First-principles data

DFT (LDA) gives Ir7Ga (Fm-3m) a density of states within about 0.4 eV of the Fermi energy of 0.822 states/eV per atom. MACE-MPA-0 (machine-learned potential) gives Ta3NbMn2Ru6 (#107) a bulk modulus of 213 GPa. hybrid DFT (HSE06) gives Ca3Ni3Ga8 (#2) a density of states within about 0.4 eV of the Fermi energy of 0.265 states/eV per atom. r2SCAN+SOC predicts that RuB (#187) (remark: doubtful: it includes the strain energy of another functional's geometry) has an E_form of -0.36 eV/atom. r2SCAN+D3(BJ) gives a neutral missing Cu atom (site 1 of 2) in AgCu2BiF8 (#82) (calculated in a cell of 24 atoms) a net spin magnetic moment per cell of 5 μ_B and a largest atomic spin magnetic moment of 0.777 μ_B. DFT (r2SCAN) predicts that a neutral missing Ba atom in Ba2Pd6SnSb (#12) (calculated in a cell of 30 atoms) has a density of states within about 0.4 eV of the Fermi energy of 0.418 states/eV per atom. vdW-DF-cx predicts that the (100) surface of Al5P2As3 (C2) (13.3 Å film) has a VBM depth below vacuum of 5.07 eV. PBEsol+D3(BJ) gives the (100) facet of RbLiZnO2 (#119) (7.0 Å thick film) (remark: doubtful: it includes the strain energy of another functional's geometry) a γ_surf of 1.01 J m-2. DFT (r2SCAN) gives Cr replacing Y (15-fold site) in Mn5Si3-type Y5Si3 (site fraction 1/20) a density of states within about 0.4 eV of the Fermi energy of 0.517 states/eV per atom, a spin polarization P close to the Fermi level of 3.89 %, a net spin magnetic moment per cell of 2.876 μ_B and a largest atomic spin magnetic moment of 3.925 μ_B. hybrid DFT (HSE06) gives CuAl2-type Cr2B a density of states within about 0.4 eV of the Fermi energy of 0.436 states/eV per atom. DFT-PBEsol gives a neutral missing O atom (site 5 of 8) in SrTi2O5 (#5) (calculated in a cell of 48 atoms) (remark: doubtful: the cell isn't fully relaxed) a net spin magnetic moment per cell of 1.537 μ_B and a largest atomic spin magnetic moment of 0.333 μ_B. hybrid DFT (HSE06) predicts that a slab cut parallel to the (110) plane of Ti2ZnGe3 (ca. 8 Å thick, in the ordered crystal's own setting, outermost Ti sites occupied by Hf) has a vacuum work function of 4.03 eV. r2SCAN+SOC gives a neutral vanadium antisite on the Ti site (site 2 of 4) in ZrTi4VN6 (#1) (calculated in a cell of 36 atoms) a density of states within about 0.4 eV of the Fermi energy of 0.410 states/eV per atom. DFT (r2SCAN) predicts that Ba2In2Bi2P (#12) has an a-axis length of 13.17 angstrom, a lattice constant b of 4.376 angstrom and a lattice constant c of 8.694 angstrom. DFT (LDA) gives the (100) facet of CsK2CdF5 (#71) (8.7 Å thick film) (remark: doubtful: it includes the strain energy of another functional's geometry) a γ_surf of 0.36 J m-2. DFT-PBEsol predicts that the (001) facet of Ir8Al (#139) (7.7 Å thick film) has a vacuum work function of 5.48 eV. GLLB-SC gives HfSe2I2 (P-1) a hole effective mass (harmonic mean over directions) of 1.227 m0. PET-MAD-S 1.6 (machine-learned potential) gives the (110) surface of SrCaAg (C2/m) (4.0 Å film) a γ_surf of 0.66 J m-2. DFT-PBEsol gives Ba2LiAg3InGe3 (#115) an atomic volume of 23.0 Å^3/atom. HISS gives the (010) surface of Mn2TiSe4 (Cm) (7.0 Å film) a VBM depth below vacuum of 6.11 eV. DFT (LDA) gives the (11-20) surface of RbMnVCl6 (P312) (12.6 Å film) a calculated band gap of 0.00 eV. DFT (r2SCAN) gives the (101) surface of Sc3CuAl2 (P4/mmm) (9.2 Å film) a density of states within about 0.2 eV of the Fermi energy of 0.649 states/eV per atom. hybrid DFT (HSE06) gives FrSnTe3 (#2) an a-axis length of 7.866 angstrom, a lattice constant b of 8.634 angstrom, a lattice constant c of 8.440 angstrom, a D_calc of 5.142 g/cm^3, a ⟨dNN⟩ of 2.980 angstrom and a closest atom–atom distance of 2.690 angstrom. hybrid DFT (HSE06) gives the (110) facet of Ba5Sr4Mg (#123) (12.3 Å thick film) (remark: doubtful) a density of states within about 0.2 eV of the Fermi energy of 1.110 states/eV per atom. v2-sregTM predicts that InBi2Se4 (#166) has a density of states within about 0.2 eV of the Fermi energy of 0.635 states/eV per atom. DFT-PBEsol predicts that Co replacing Si in SnSiGe2 (#38) (site fraction 1/8) has a ΔE_sub of 1.13 eV. rVV10 gives a two-dimensional (2D) nanosheet of AsS2 (#5) (layer number N = 1) an electron affinity χ of 3.80 eV. GFN1-xTB (tight binding) predicts that a neutral Se antisite on the W site (site 2 of 3) in NbW3SSe7 (#6) (calculated in a cell of 24 atoms) has a density of states within about 0.4 eV of the Fermi energy of 0.502 states/eV per atom. r2SCAN+SOC predicts that the (11-20) facet of TiTa2Ru4Al (#166) (6.5 Å thick film) has a density of states within about 0.2 eV of the Fermi energy of 0.719 states/eV per atom. DFT-PBEsol gives the neutral F interstitial in MgV2ZrO6 (#146) (calculated in a cell of 40 atoms) a net spin magnetic moment per cell of 15 μ_B and a largest atomic spin magnetic moment of 1.499 μ_B. r2SCAN+SOC predicts that the neutral C interstitial in LaZrN2 (#166) (28-atom host supercell, chemical potentials taken from the elemental phases) (remark: doubtful: it includes the strain energy of another functional's geometry) has an energy of formation of 3.16 eV. hybrid DFT (HSE06) predicts that the (100) facet of La2SnO (#129) (9.4 Å thick film) (remark: doubtful: it includes the strain energy of another functional's geometry) has a γ_surf of 0.96 J m-2.